Relaxed structures from a DFT study of interstitial F at the Si core of the basal 30° Shockley partial in SiC (P63mc)

They can include metastable forms and reference structures, such as a clean host or a free molecule. Learned potentials proposed many of the starting structures, and made any amorphous part.

The defect in the dipole's cell (C448FSi448, charge +1), relaxed in r2SCAN:
897
Lattice="19.1785 -20.1684 -0.681 18.2296 20.1684 0.7312 0 0 12.3107" pbc="T T T"
Si 11.867 0.265 0.047
Si 17.141 0.311 0.033
Si 20.812 -2.202 0.135
C 15.393 -0.33 0.088
C 17.272 -17.957 0.191
Si 20.838 -17.332 0.195
C 20.889 -15.441 0.249
C 20.895 -5.354 0.243
Si 19.102 -4.73 0.23
C 19.049 -2.834 0.16
C 24.426 -2.802 0.183
Si 15.488 -2.219 0.194
Si 26.198 -2.145 0.175
C 15.554 -15.435 0.285
Si 19.116 -14.808 0.259
C 19.142 -12.913 0.291
C 24.502 -12.926 0.314
Si 15.587 -12.287 0.325
Si 20.927 -12.289 0.292
C 15.592 -10.404 0.325
C 20.932 -10.398 0.303
Si 17.369 -9.772 0.302
Si 22.714 -9.763 0.324
C 17.361 -7.88 0.285
C 22.705 -7.861 0.318
Si 15.581 -7.261 0.299
Si 20.916 -7.246 0.285
C 15.561 -5.376 0.272
Si 13.78 -4.756 0.312
Si 24.469 -4.701 0.279
C 13.74 -2.863 0.277
Si 10.249 -2.318 0.337
C 13.806 -12.906 0.364
C 10.256 -10.393 0.427
C 26.288 -10.402 0.385
Si 12.036 -9.775 0.376
C 12.032 -7.894 0.357
Si 10.252 -7.285 0.418
Si 26.284 -7.213 0.393
C 10.249 -5.414 0.422
C 26.28 -5.296 0.359
Si 28.071 -9.769 0.451
C 28.067 -7.853 0.477
Si 8.479 -4.785 0.496
Si 29.894 -4.697 0.544
C 8.486 -2.907 0.535
C 31.671 -5.346 0.596
C 29.934 -2.785 0.605
Si 8.667 0.248 0.592
C 3.221 -2.845 0.665
Si 4.999 -2.221 0.65
Si 31.755 -2.195 0.689
C 5.075 -0.327 0.748
C 31.861 -0.298 0.835
Si 3.328 0.313 0.777
Si 35.428 0.321 0.836
Si 30.133 0.355 0.922
C 3.427 2.203 0.873
Si 7.051 2.788 0.938
C 8.848 2.115 0.989
C 30.201 2.237 1.025
Si 33.746 2.846 0.96
C 7.09 4.686 0.996
Si 5.304 5.338 0.964
Si 7.112 7.86 1.041
Si 28.484 2.936 1.142
Si 10.697 5.297 1.122
Si 32.021 5.375 1.068
C 10.69 7.213 1.124
F 27.574 0.394 1.173
C 28.477 4.793 1.163
Si 26.703 5.413 1.241
C 26.708 7.289 1.232
Si 12.472 7.853 1.206
Si 28.486 7.905 1.172
C 12.464 9.754 1.216
Si 24.926 10.399 1.228
C 24.929 12.279 1.223
Si 12.472 12.923 1.248
C 25.015 2.254 1.315
C 12.497 4.684 1.259
C 23.185 4.75 1.323
Si 16.075 5.35 1.328
Si 21.402 5.372 1.343
C 16.052 7.246 1.284
C 21.385 7.263 1.31
Si 17.827 7.876 1.305
Si 23.153 7.897 1.285
C 17.818 9.765 1.292
C 23.15 9.775 1.266
Si 14.248 10.389 1.262
Si 19.596 10.399 1.292
C 14.252 12.292 1.282
C 19.604 12.292 1.3
Si 17.828 12.914 1.308
Si 23.159 12.909 1.27
C 17.854 14.804 1.339
C 23.174 14.791 1.301
Si 16.084 15.436 1.338
Si 21.411 15.431 1.337
Si 25.081 0.365 1.421
C 14.339 2.19 1.423
C 19.705 2.215 1.429
Si 12.523 2.786 1.354
Si 17.914 2.837 1.428
Si 23.224 2.865 1.372
C 17.865 4.726 1.359
C 16.134 17.333 1.399
Si 17.926 17.963 1.416
C 23.36 -0.299 1.529
Si 19.801 0.321 1.537
C 18.005 19.859 1.494
C 18.056 -0.322 1.576
Si 14.449 0.298 1.601
C 19.933 -17.959 1.719
Si 18.172 -17.328 1.738
C 16.392 -2.847 1.733
C 21.729 -2.822 1.696
Si 18.146 -2.211 1.687
Si 23.499 -2.188 1.691
C 12.661 -0.352 1.695
C 18.217 -15.439 1.793
Si 16.45 -14.804 1.823
Si 21.794 -14.814 1.797
C 21.819 -12.915 1.828
Si 18.254 -12.289 1.834
C 18.26 -10.402 1.84
Si 20.039 -9.768 1.838
C 14.693 -7.882 1.847
C 20.03 -7.872 1.825
Si 18.246 -7.253 1.817
C 18.224 -5.365 1.781
C 23.58 -5.335 1.82
Si 16.439 -4.74 1.793
Si 21.779 -4.72 1.776
C 27.199 -2.702 1.82
Si 12.826 -2.234 1.808
C 16.472 -12.913 1.854
Si 12.924 -12.276 1.912
Si 23.607 -12.294 1.851
C 12.926 -10.4 1.906
C 23.61 -10.395 1.869
Si 14.702 -9.771 1.867
Si 25.394 -9.761 1.914
C 25.387 -7.846 1.92
Si 12.912 -7.266 1.883
Si 23.596 -7.233 1.861
C 12.893 -5.38 1.867
Si 11.113 -4.758 1.944
Si 27.189 -4.651 1.904
Si 9.364 -9.774 1.975
C 9.362 -7.9 1.962
Si 7.589 -7.276 2.022
Si 28.965 -7.224 2.034
C 7.598 -5.401 2.045
C 11.066 -2.832 1.951
C 28.974 -5.312 2.051
Si 5.839 -4.75 2.105
Si 7.665 -2.259 2.117
Si 32.584 -4.725 2.159
C 5.876 -2.857 2.163
C 32.634 -2.824 2.226
Si 2.35 -2.209 2.215
Si 29.055 -2.162 2.164
C 7.827 -0.367 2.195
Si 34.437 -2.203 2.265
C 2.422 -0.314 2.293
Si 0.672 0.319 2.315
Si 6.027 0.287 2.277
C 34.524 -0.307 2.361
Si 32.772 0.331 2.4
C 6.126 2.175 2.445
Si 4.346 2.82 2.429
C 29.307 -0.288 2.53
C 32.848 2.219 2.494
C 4.395 4.714 2.487
Si 9.78 2.727 2.619
Si 31.101 2.865 2.57
C 9.791 4.646 2.626
C 31.125 4.749 2.613
Si 8.001 5.31 2.559
C 8.008 7.223 2.585
Si 29.37 5.414 2.691
C 29.375 7.288 2.699
Si 9.792 7.849 2.653
C 9.787 9.756 2.679
Si 11.569 10.392 2.745
Si 27.674 0.534 2.826
C 27.623 2.357 2.761
Si 25.842 2.916 2.845
C 25.828 4.784 2.803
Si 13.394 5.329 2.8
Si 24.051 5.397 2.847
C 13.375 7.231 2.76
C 24.044 7.279 2.822
Si 15.154 7.866 2.811
Si 20.492 7.885 2.846
Si 25.817 7.903 2.777
C 15.144 9.759 2.806
C 20.486 9.77 2.83
C 25.815 9.775 2.758
Si 16.925 10.394 2.829
Si 22.262 10.402 2.809
C 11.569 12.302 2.772
C 16.932 12.291 2.842
C 22.268 12.29 2.811
Si 15.154 12.914 2.83
Si 20.496 12.914 2.839
C 11.606 2.136 2.896
C 22.359 2.229 2.931
C 15.19 4.714 2.868
C 20.528 4.735 2.894
Si 18.743 5.361 2.89
C 18.721 7.255 2.85
C 15.179 14.808 2.862
C 20.518 14.801 2.87
Si 18.751 15.435 2.887
C 18.797 17.329 2.945
Si 22.443 0.336 3.049
C 17.036 2.206 2.976
Si 15.237 2.824 2.95
Si 20.574 2.848 2.953
C 15.401 -0.335 3.132
C 20.7 -0.312 3.092
C 26.035 -0.255 3.073
Si 17.146 0.31 3.089
C 19.048 -2.834 3.24
Si 20.81 -2.201 3.214
C 17.274 -17.957 3.267
Si 20.84 -17.332 3.27
C 20.889 -15.442 3.326
Si 19.117 -14.808 3.336
C 15.562 -5.376 3.346
C 20.894 -5.354 3.322
Si 19.101 -4.73 3.309
C 13.741 -2.867 3.333
C 24.441 -2.79 3.266
Si 15.489 -2.223 3.259
Si 26.226 -2.141 3.303
Si 11.79 0.255 3.296
C 15.555 -15.434 3.361
C 13.807 -12.903 3.44
C 19.142 -12.913 3.368
C 24.5 -12.923 3.392
Si 15.587 -12.286 3.4
Si 20.927 -12.29 3.369
C 15.593 -10.404 3.4
C 20.932 -10.398 3.38
Si 17.37 -9.772 3.379
Si 22.714 -9.764 3.402
C 12.033 -7.893 3.434
C 17.361 -7.879 3.361
C 22.705 -7.862 3.396
Si 15.582 -7.261 3.376
Si 20.916 -7.246 3.362
C 26.282 -5.296 3.435
Si 13.781 -4.758 3.384
Si 24.474 -4.696 3.357
C 10.257 -10.391 3.504
C 26.288 -10.402 3.462
Si 12.037 -9.773 3.452
Si 28.071 -9.769 3.528
Si 10.252 -7.286 3.485
Si 26.285 -7.213 3.469
C 10.247 -5.417 3.492
C 28.067 -7.854 3.554
Si 8.476 -4.79 3.584
Si 29.898 -4.708 3.629
C 8.474 -2.917 3.646
Si 10.228 -2.316 3.598
C 31.675 -5.352 3.675
C 3.221 -2.845 3.737
C 29.943 -2.812 3.699
Si 5.001 -2.221 3.719
Si 31.761 -2.195 3.778
C 5.084 -0.327 3.792
Si 3.332 0.312 3.833
Si 8.593 0.263 3.841
C 31.901 -0.299 3.945
Si 35.43 0.321 3.914
C 3.43 2.202 3.948
Si 30.176 0.355 4.04
Si 7.037 2.803 4.023
Si 33.748 2.848 4.038
Si 5.301 5.343 4.043
C 8.812 2.139 4.086
C 30.22 2.247 4.121
C 7.082 4.696 4.075
Si 32.023 5.379 4.146
Si 7.111 7.86 4.118
C 10.217 -0.507 4.161
Si 10.699 5.297 4.196
C 10.69 7.212 4.2
Si 28.487 7.908 4.249
Si 28.497 2.961 4.261
C 12.502 4.689 4.33
C 28.492 4.817 4.252
Si 26.711 5.42 4.323
C 26.709 7.295 4.31
Si 12.473 7.852 4.283
C 12.465 9.754 4.293
C 23.15 9.776 4.343
Si 14.249 10.388 4.339
Si 24.926 10.4 4.304
C 24.929 12.281 4.299
Si 12.474 12.92 4.326
Si 23.159 12.909 4.345
C 24.987 2.257 4.404
Si 12.536 2.796 4.425
C 17.863 4.725 4.437
C 23.18 4.754 4.401
Si 16.074 5.348 4.406
Si 21.4 5.375 4.421
C 16.051 7.245 4.361
C 21.383 7.265 4.387
Si 17.827 7.876 4.382
Si 23.152 7.898 4.362
C 17.818 9.765 4.37
Si 19.596 10.399 4.37
C 14.254 12.29 4.359
C 19.604 12.292 4.377
Si 17.829 12.914 4.386
C 17.854 14.804 4.417
C 23.175 14.792 4.373
Si 16.084 15.436 4.416
Si 21.411 15.431 4.412
Si 25.069 0.366 4.544
C 14.356 2.191 4.494
C 19.702 2.215 4.506
Si 17.911 2.835 4.505
Si 23.214 2.869 4.453
C 16.135 17.333 4.476
Si 17.927 17.963 4.494
C 23.341 -0.295 4.6
Si 19.792 0.32 4.614
C 18.007 19.859 4.572
C 18.039 -0.32 4.655
Si 14.534 0.297 4.662
C 19.937 -17.96 4.797
Si 18.174 -17.329 4.816
C 16.381 -2.843 4.811
C 21.728 -2.823 4.772
Si 18.139 -2.21 4.765
Si 23.495 -2.181 4.768
C 12.846 -0.367 4.751
C 18.218 -15.439 4.87
Si 16.451 -14.803 4.901
Si 21.791 -14.811 4.875
C 16.471 -12.911 4.932
C 21.818 -12.913 4.906
Si 18.254 -12.289 4.912
Si 23.607 -12.294 4.929
C 18.259 -10.401 4.917
C 23.61 -10.396 4.947
Si 14.709 -9.775 4.944
Si 20.038 -9.768 4.916
C 14.705 -7.893 4.925
C 20.029 -7.872 4.903
Si 18.245 -7.253 4.894
Si 23.596 -7.233 4.938
C 12.927 -5.419 4.944
C 18.22 -5.364 4.859
C 23.58 -5.335 4.895
Si 16.434 -4.738 4.871
Si 21.779 -4.72 4.853
C 27.198 -2.735 4.905
Si 12.872 -2.261 4.881
Si 12.928 -12.269 4.991
C 12.93 -10.394 4.984
Si 25.394 -9.761 4.991
C 9.365 -7.891 5.04
C 25.388 -7.846 4.997
Si 12.93 -7.285 4.961
Si 11.153 -4.838 5.018
Si 27.189 -4.665 4.986
C 11.166 -3.009 5.02
Si 9.366 -9.769 5.053
Si 7.588 -7.277 5.101
Si 28.965 -7.23 5.112
C 7.59 -5.406 5.125
C 28.973 -5.324 5.13
Si 5.829 -4.756 5.183
Si 32.588 -4.728 5.237
C 5.844 -2.87 5.243
Si 7.602 -2.251 5.199
Si 29.027 -2.158 5.223
C 32.644 -2.831 5.305
Si 2.358 -2.209 5.293
Si 34.443 -2.203 5.344
C 7.615 -0.357 5.295
C 2.441 -0.313 5.369
C 34.544 -0.308 5.444
Si 0.681 0.318 5.392
Si 5.929 0.303 5.368
C 29.164 -0.26 5.508
Si 32.802 0.332 5.479
C 6.102 2.189 5.525
Si 4.335 2.832 5.51
C 32.861 2.222 5.576
Si 31.115 2.874 5.647
C 4.389 4.721 5.566
Si 8.003 5.31 5.636
Si 9.799 2.74 5.687
C 9.797 4.653 5.702
C 31.133 4.758 5.693
C 8.008 7.223 5.663
Si 9.793 7.848 5.73
C 27.592 2.38 5.787
Si 29.381 5.434 5.768
C 13.373 7.229 5.839
C 29.38 7.303 5.778
C 9.787 9.756 5.757
C 25.816 9.78 5.836
Si 11.57 10.391 5.823
C 11.57 12.3 5.85
C 10.244 -0.515 5.898
Si 25.833 2.936 5.906
C 15.188 4.713 5.948
C 25.822 4.8 5.88
Si 13.392 5.326 5.88
Si 24.048 5.404 5.924
C 18.721 7.255 5.928
C 24.042 7.285 5.899
Si 15.153 7.865 5.889
Si 20.492 7.886 5.924
Si 25.817 7.908 5.854
C 15.144 9.758 5.884
C 20.486 9.77 5.907
Si 16.926 10.393 5.906
Si 22.262 10.403 5.887
C 16.933 12.29 5.92
C 22.269 12.291 5.888
Si 15.155 12.912 5.908
Si 20.497 12.915 5.916
C 15.182 14.805 5.939
C 20.519 14.802 5.947
C 11.637 2.154 5.956
C 22.353 2.229 6.01
Si 15.232 2.823 6.03
Si 20.57 2.849 6.031
C 20.526 4.736 5.971
Si 18.742 5.362 5.968
Si 18.753 15.436 5.965
C 18.801 17.331 6.022
C 25.945 -0.283 6.068
Si 22.439 0.336 6.122
Si 27.588 0.559 6.143
C 17.032 2.206 6.057
C 15.391 -0.33 6.242
C 20.697 -0.313 6.17
Si 11.867 0.265 6.202
Si 17.139 0.311 6.186
C 17.278 -17.957 6.347
C 19.047 -2.835 6.315
C 24.429 -2.8 6.344
Si 15.488 -2.219 6.349
Si 20.809 -2.201 6.291
Si 20.838 -17.332 6.351
C 15.557 -15.432 6.441
C 20.888 -15.442 6.404
Si 19.116 -14.808 6.415
C 19.141 -12.913 6.446
Si 20.926 -12.29 6.447
C 17.361 -7.879 6.44
Si 20.916 -7.246 6.44
C 15.561 -5.376 6.427
C 20.894 -5.354 6.399
Si 19.101 -4.73 6.386
Si 24.47 -4.7 6.435
C 13.74 -2.863 6.431
Si 26.205 -2.143 6.361
C 13.808 -12.9 6.52
C 24.502 -12.926 6.469
Si 15.588 -12.285 6.48
C 15.593 -10.402 6.48
C 20.932 -10.398 6.458
C 26.287 -10.403 6.54
Si 12.038 -9.772 6.531
Si 17.37 -9.771 6.458
Si 22.714 -9.763 6.479
C 12.033 -7.892 6.512
C 22.705 -7.861 6.473
Si 15.582 -7.26 6.454
Si 26.284 -7.215 6.548
C 26.279 -5.3 6.516
Si 13.78 -4.756 6.467
Si 10.249 -2.318 6.492
C 10.257 -10.388 6.583
Si 28.07 -9.77 6.606
C 28.066 -7.856 6.632
Si 10.253 -7.285 6.573
C 10.249 -5.414 6.577
Si 8.479 -4.784 6.651
Si 29.898 -4.704 6.697
C 8.486 -2.907 6.691
Si 8.667 0.248 6.747
C 31.674 -5.352 6.752
C 3.221 -2.845 6.821
C 29.943 -2.801 6.756
Si 4.999 -2.221 6.806
Si 31.761 -2.194 6.843
C 5.074 -0.327 6.904
Si 3.328 0.312 6.932
C 31.886 -0.296 6.988
Si 35.437 0.321 6.994
C 3.427 2.203 7.029
Si 30.153 0.353 7.061
C 8.848 2.115 7.145
Si 7.051 2.788 7.093
Si 33.753 2.85 7.117
Si 5.304 5.338 7.12
C 30.208 2.248 7.179
C 7.09 4.686 7.151
Si 32.026 5.382 7.225
Si 7.112 7.86 7.196
Si 28.488 2.983 7.298
C 28.494 4.834 7.318
Si 10.697 5.297 7.277
C 10.69 7.212 7.279
Si 28.489 7.912 7.328
C 12.497 4.684 7.414
Si 26.711 5.427 7.396
C 16.052 7.246 7.439
C 26.71 7.3 7.387
Si 12.472 7.852 7.361
Si 23.152 7.899 7.44
C 12.465 9.754 7.371
C 17.818 9.765 7.448
C 23.149 9.776 7.421
Si 14.249 10.388 7.417
Si 19.596 10.399 7.448
Si 24.926 10.401 7.383
C 14.254 12.29 7.437
C 24.929 12.28 7.379
Si 12.474 12.92 7.403
Si 23.159 12.909 7.425
C 24.993 2.255 7.472
Si 12.523 2.786 7.51
Si 23.214 2.868 7.528
C 17.863 4.726 7.514
C 23.18 4.753 7.478
Si 16.074 5.35 7.483
Si 21.4 5.375 7.498
C 21.383 7.265 7.465
Si 17.826 7.876 7.46
C 19.604 12.292 7.455
Si 17.829 12.914 7.463
C 17.855 14.804 7.494
C 23.174 14.791 7.456
Si 16.085 15.436 7.494
Si 21.411 15.431 7.492
Si 25.063 0.359 7.598
C 14.339 2.19 7.578
C 19.699 2.216 7.583
Si 17.911 2.838 7.582
C 16.137 17.332 7.555
Si 17.929 17.963 7.572
C 18.049 -0.323 7.729
C 23.336 -0.296 7.687
Si 19.79 0.32 7.689
C 18.012 19.858 7.651
Si 18.143 -2.211 7.842
Si 23.494 -2.183 7.846
C 12.661 -0.352 7.85
Si 14.449 0.298 7.756
C 19.935 -17.959 7.876
Si 18.173 -17.328 7.895
C 18.218 -15.439 7.949
C 18.223 -5.366 7.936
Si 16.438 -4.74 7.948
Si 21.778 -4.72 7.932
C 16.39 -2.847 7.888
C 21.726 -2.823 7.852
Si 16.451 -14.803 7.98
Si 21.794 -14.815 7.953
C 16.472 -12.912 8.01
C 21.819 -12.916 7.984
Si 18.254 -12.289 7.99
Si 23.607 -12.294 8.006
C 18.26 -10.401 7.995
C 23.609 -10.396 8.024
Si 14.704 -9.769 8.022
Si 20.039 -9.768 7.994
C 14.694 -7.88 8.002
C 20.029 -7.872 7.98
Si 12.913 -7.265 8.039
Si 18.246 -7.253 7.972
Si 23.596 -7.232 8.017
C 12.893 -5.38 8.023
C 23.58 -5.334 7.976
C 27.207 -2.72 7.973
Si 12.826 -2.234 7.963
Si 12.927 -12.27 8.069
C 12.929 -10.396 8.062
Si 9.364 -9.773 8.131
Si 25.393 -9.762 8.069
C 9.362 -7.899 8.118
C 25.387 -7.848 8.076
Si 11.113 -4.758 8.099
Si 27.191 -4.66 8.059
C 11.066 -2.832 8.106
Si 7.589 -7.276 8.178
Si 28.966 -7.228 8.188
C 7.598 -5.401 8.2
C 28.976 -5.319 8.204
Si 5.839 -4.75 8.26
Si 32.586 -4.726 8.313
C 5.876 -2.856 8.319
Si 7.665 -2.259 8.272
Si 29.055 -2.165 8.292
C 32.638 -2.827 8.38
Si 2.351 -2.209 8.371
Si 34.439 -2.203 8.42
C 7.827 -0.367 8.35
C 2.423 -0.314 8.449
Si 6.027 0.287 8.432
C 34.531 -0.307 8.517
Si 0.673 0.319 8.472
Si 32.78 0.331 8.55
Si 27.64 0.555 8.504
C 29.279 -0.292 8.592
C 6.126 2.175 8.6
C 32.854 2.221 8.648
Si 4.346 2.82 8.585
C 4.395 4.714 8.643
Si 31.107 2.87 8.715
Si 8.001 5.309 8.715
C 8.008 7.223 8.74
Si 9.78 2.727 8.775
C 9.791 4.646 8.781
C 31.13 4.755 8.767
Si 29.379 5.432 8.844
Si 9.792 7.849 8.808
C 9.787 9.756 8.835
C 27.62 2.376 8.853
C 13.375 7.231 8.916
C 29.379 7.302 8.858
Si 25.816 7.907 8.932
C 25.815 9.778 8.914
Si 11.57 10.391 8.901
C 11.57 12.3 8.927
Si 25.845 2.925 8.976
C 15.19 4.714 9.023
C 20.524 4.737 9.049
C 25.827 4.793 8.952
Si 13.394 5.329 8.955
Si 18.741 5.362 9.045
Si 24.051 5.401 9
C 18.72 7.255 9.006
C 24.043 7.282 8.976
Si 15.153 7.866 8.966
Si 20.491 7.886 9.002
C 15.144 9.759 8.962
C 20.486 9.77 8.985
Si 16.926 10.394 8.984
Si 22.262 10.403 8.965
C 16.933 12.291 8.997
C 22.268 12.29 8.967
Si 15.154 12.913 8.986
Si 20.496 12.914 8.995
C 15.18 14.807 9.017
C 20.518 14.801 9.025
Si 18.751 15.435 9.043
C 11.606 2.136 9.052
C 17.035 2.206 9.132
C 22.346 2.23 9.084
Si 15.236 2.824 9.106
Si 20.566 2.85 9.107
C 18.797 17.329 9.101
C 20.68 -0.314 9.244
C 26.053 -0.244 9.152
Si 17.144 0.31 9.245
Si 22.414 0.336 9.193
C 15.4 -0.335 9.288
C 17.273 -17.957 9.424
Si 20.84 -17.332 9.427
C 19.044 -2.836 9.395
C 24.445 -2.785 9.418
Si 15.488 -2.223 9.414
Si 20.804 -2.201 9.368
Si 26.232 -2.126 9.435
C 15.554 -15.434 9.518
C 20.89 -15.442 9.482
Si 19.117 -14.808 9.493
C 19.142 -12.913 9.524
C 24.5 -12.923 9.547
Si 20.927 -12.29 9.524
C 20.932 -10.398 9.536
Si 17.369 -9.772 9.535
C 17.361 -7.88 9.516
Si 15.582 -7.261 9.532
Si 20.916 -7.246 9.518
C 15.562 -5.377 9.502
C 20.893 -5.355 9.477
Si 13.781 -4.758 9.54
Si 19.1 -4.731 9.464
Si 24.476 -4.693 9.511
C 13.741 -2.867 9.489
Si 11.79 0.255 9.451
C 13.807 -12.904 9.598
Si 15.587 -12.287 9.557
C 15.592 -10.404 9.555
C 26.288 -10.402 9.618
Si 12.037 -9.773 9.607
Si 22.713 -9.764 9.557
C 12.033 -7.893 9.589
C 22.704 -7.862 9.551
Si 10.253 -7.286 9.641
Si 26.284 -7.215 9.624
C 10.247 -5.416 9.648
C 26.281 -5.3 9.589
C 10.257 -10.391 9.662
Si 28.071 -9.769 9.684
C 28.067 -7.854 9.709
Si 8.476 -4.79 9.74
C 31.675 -5.352 9.829
Si 29.898 -4.708 9.776
C 8.474 -2.917 9.801
C 29.942 -2.81 9.838
Si 10.228 -2.316 9.753
C 3.221 -2.845 9.893
Si 5.001 -2.221 9.875
Si 31.758 -2.193 9.924
C 5.084 -0.327 9.947
Si 3.332 0.312 9.99
Si 8.594 0.263 9.996
C 31.881 -0.297 10.076
Si 35.428 0.321 10.071
Si 30.145 0.353 10.12
C 3.43 2.202 10.104
C 8.812 2.139 10.241
Si 7.037 2.803 10.178
Si 33.747 2.847 10.193
C 7.082 4.696 10.231
Si 5.301 5.343 10.198
C 10.217 -0.507 10.316
C 30.215 2.243 10.254
Si 32.023 5.377 10.302
Si 7.111 7.86 10.274
Si 28.496 2.96 10.354
C 28.491 4.816 10.392
Si 10.699 5.297 10.352
C 10.69 7.212 10.356
Si 12.473 7.852 10.439
Si 28.488 7.908 10.407
C 12.465 9.754 10.449
C 24.981 2.26 10.533
C 12.502 4.689 10.485
Si 26.711 5.421 10.47
C 16.051 7.245 10.517
C 21.383 7.265 10.542
C 26.709 7.295 10.464
Si 17.826 7.876 10.538
Si 23.152 7.898 10.517
C 17.818 9.765 10.526
C 23.15 9.776 10.499
Si 14.249 10.388 10.495
Si 19.596 10.399 10.526
Si 24.926 10.401 10.46
C 14.254 12.29 10.515
C 19.604 12.292 10.533
C 24.929 12.281 10.455
Si 12.474 12.92 10.481
Si 17.828 12.914 10.542
Si 23.159 12.909 10.501
C 23.175 14.792 10.529
Si 25.032 0.366 10.613
Si 12.536 2.796 10.581
Si 23.209 2.872 10.598
C 17.863 4.725 10.593
C 23.178 4.755 10.553
Si 16.074 5.348 10.562
Si 21.399 5.376 10.575
C 17.854 14.804 10.573
Si 16.084 15.436 10.571
Si 21.411 15.431 10.568
C 16.135 17.333 10.633
C 23.315 -0.296 10.727
C 14.356 2.191 10.65
C 19.702 2.215 10.664
Si 17.911 2.836 10.662
Si 17.926 17.963 10.65
C 18.005 19.858 10.73
C 18.037 -0.321 10.813
Si 14.534 0.297 10.819
Si 19.789 0.32 10.771
C 21.725 -2.824 10.925
Si 18.138 -2.21 10.921
Si 23.49 -2.18 10.914
C 12.846 -0.367 10.907
C 19.936 -17.96 10.953
Si 18.173 -17.329 10.972
C 18.218 -15.44 11.026
Si 21.791 -14.811 11.031
C 18.22 -5.365 11.015
C 23.58 -5.334 11.049
Si 16.434 -4.738 11.027
Si 21.778 -4.72 11.008
C 16.38 -2.843 10.967
C 27.202 -2.739 11.046
Si 12.872 -2.261 11.037
Si 16.45 -14.804 11.057
C 16.471 -12.912 11.088
C 21.818 -12.913 11.062
Si 12.925 -12.275 11.147
Si 18.253 -12.289 11.068
Si 23.607 -12.294 11.084
C 12.927 -10.399 11.14
C 18.259 -10.402 11.073
C 23.61 -10.395 11.103
Si 14.707 -9.777 11.1
Si 20.038 -9.768 11.072
Si 25.394 -9.76 11.147
C 14.704 -7.895 11.08
C 20.028 -7.872 11.058
Si 12.929 -7.286 11.117
Si 18.244 -7.253 11.05
Si 23.596 -7.232 11.093
C 12.927 -5.419 11.1
Si 27.189 -4.667 11.135
Si 9.365 -9.77 11.209
C 9.365 -7.892 11.196
C 25.388 -7.846 11.154
Si 11.153 -4.838 11.173
C 11.166 -3.009 11.176
Si 7.588 -7.277 11.257
Si 28.966 -7.228 11.267
C 7.59 -5.406 11.281
C 28.975 -5.319 11.284
Si 5.829 -4.756 11.339
Si 32.585 -4.726 11.391
C 5.844 -2.87 11.398
Si 7.602 -2.251 11.354
Si 2.357 -2.209 11.448
Si 29.029 -2.17 11.357
C 32.637 -2.827 11.458
Si 34.438 -2.203 11.498
C 7.615 -0.358 11.451
C 2.44 -0.313 11.525
Si 0.679 0.318 11.548
Si 5.93 0.303 11.524
C 29.176 -0.271 11.598
C 34.527 -0.307 11.597
Si 32.778 0.331 11.625
C 6.102 2.189 11.68
C 32.85 2.219 11.728
Si 4.335 2.832 11.665
C 4.389 4.721 11.721
Si 27.548 0.533 11.819
Si 9.799 2.74 11.842
Si 31.103 2.864 11.791
C 31.126 4.748 11.847
Si 8.003 5.311 11.792
C 8.008 7.223 11.818
C 27.595 2.359 11.883
C 9.797 4.653 11.858
Si 29.372 5.416 11.92
C 29.376 7.29 11.937
Si 9.793 7.848 11.886
C 9.787 9.756 11.913
Si 25.828 2.928 12.038
C 25.822 4.791 12.028
Si 13.392 5.326 12.036
C 13.374 7.229 11.995
Si 15.153 7.865 12.044
Si 25.817 7.905 12.01
C 15.143 9.759 12.04
C 25.816 9.777 11.992
Si 11.57 10.391 11.979
Si 22.262 10.403 12.043
C 11.57 12.301 12.005
C 22.269 12.291 12.044
C 10.244 -0.516 12.054
C 25.9 -0.295 12.109
C 11.637 2.154 12.111
C 15.188 4.713 12.104
C 20.528 4.735 12.127
Si 18.744 5.361 12.123
Si 24.048 5.401 12.076
C 18.721 7.255 12.083
C 24.042 7.282 12.054
Si 20.493 7.885 12.08
C 20.486 9.77 12.063
Si 16.925 10.393 12.062
C 16.932 12.29 12.075
Si 15.154 12.913 12.063
Si 20.496 12.915 12.072
C 15.179 14.807 12.095
C 20.519 14.802 12.103
Si 18.752 15.436 12.121
C 17.033 2.206 12.214
C 22.361 2.229 12.164
Si 15.233 2.823 12.187
Si 20.574 2.848 12.187
C 18.8 17.33 12.178
C 20.704 -0.312 12.326
Si 22.446 0.336 12.269
